Calculated properties

Task: estimate the transition-state theory on optB88-vdW//r2SCAN+rVV10 result for the reaction [C5H7N2]* + Mo(CO)6 → [C5H7N2]Mo(CO)5* + CO at a full inhibitor layer of 1,3-dimethylimidazol-2-ylidene (bound by IMe → C5H7N2* + ½ H2; 3.4 per nm²) on pristine (100) surface of TiN (in-plane cell area 1.78 nm², pressure of the gas 10 Pa) (remark: not checked against measurements; from a constrained structure, not a true saddle; its electronic state is in doubt; the adsorbed precursor is ionized, so this holds only at about one per cell; the final products' energy is unknown; with estimated vibrations).
Answer: common logarithm of the net per-site reaction rate in s⁻¹ at 150 °C, competition from other reactions ignored -31.8, common logarithm of the net per-site reaction rate in s⁻¹ at 250 °C, competition from other reactions ignored -26.1 and common logarithm of the net per-site reaction rate in s⁻¹ at 350 °C, competition from other reactions ignored -22.2

Q: What does transition-state theory on HSE06-D3(BJ)//r2SCAN+rVV10 give for the reaction MoOCl4 → MoOCl3* + Cl* (opening one of the surface's Si-O bonds) on fluorine-functionalized amorphous SiO2 at a coverage of 4.1 F/nm² (in-plane cell area 1.45 nm², pressure of the gas 10 Pa) (remark: r2SCAN+rVV10 missed its lab check on sticking probabilities; a higher saddle may lie on the way; one patch of a glass that a learned potential made; the product can fall back, so it assumes a further step that takes 1 s; the product may have a lower form; the slab has a lower form; with estimated vibrations)?
A: The common logarithm of the net per-site reaction rate in s⁻¹ at 150 °C, competition from other reactions ignored is -7.8, the common logarithm of the net per-site reaction rate in s⁻¹ at 250 °C, competition from other reactions ignored is -8.1, the common logarithm of the net per-site reaction rate in s⁻¹ at 350 °C, competition from other reactions ignored is -9.1 and the common logarithm of the net per-site reaction rate in s⁻¹ at 450 °C, competition from other reactions ignored is -9.7.

Task: estimate the transition-state theory on r2SCAN+rVV10 result for the reaction [C6H6N]* + SiH3(NSi2H6) → NSi2H6* + [C6H6N]SiH3 at a full inhibitor layer of aniline (bound by aniline → C6H6N* + ½ H2; 5.4 per nm²) on clean (111) surface of copper (in-plane cell area 1.48 nm², pressure of the gas 10 Pa) (remark: not checked against measurements; a surface atom is drawn up, over an unknown barrier; an inhibitor lifts off the surface, over an unknown barrier; from a constrained structure, not a true saddle; the final products' energy is unknown; with estimated vibrations).
Answer: common logarithm of the net per-site reaction rate in s⁻¹ at 150 °C, competition from other reactions ignored -32.2, common logarithm of the net per-site reaction rate in s⁻¹ at 250 °C, competition from other reactions ignored -26.4 and common logarithm of the net per-site reaction rate in s⁻¹ at 350 °C, competition from other reactions ignored -22.5

Q: What does transition-state theory on optB88-vdW//r2SCAN+rVV10 give for the reaction [C4H9S]* + Ru(tmm)(CO)3 → [C4H9S]Ru(tmm)(CO)2* + CO (Ru(tmm)(CO)3 = tricarbonyl(trimethylenemethane)ruthenium) at a full inhibitor layer of butanethiol (bound by BuSH + F* → C4H9S* + HF; 4.2 per nm²) on fluorine-functionalized amorphous HfO2 at a coverage of 6.7 F/nm² (in-plane cell area 1.19 nm², pressure of the gas 10 Pa) (remark: not checked against measurements; an unconfirmed saddle; one patch of a glass that a learned potential made; the slab has a lower form; with estimated vibrations)?
A: The common logarithm of the net per-site reaction rate in s⁻¹ at 150 °C, competition from other reactions ignored is -17.9, the common logarithm of the net per-site reaction rate in s⁻¹ at 250 °C, competition from other reactions ignored is -14.7 and the common logarithm of the net per-site reaction rate in s⁻¹ at 350 °C, competition from other reactions ignored is -12.5.